Crystal & Symmetry & Functional & Density [g cm⁻³] & Average nearest-neighbor distance [Å] & Unit-cell parameter a [Å] & Lattice parameter c [Å] & Mean Mo-site bond distance (CN = 12) [Å] \\
\hline
Sc2MoB6 & P6/mmm & DFT (r2SCAN) & 4.957 & 1.994 & 5.340 & 3.401 & 2.447 \\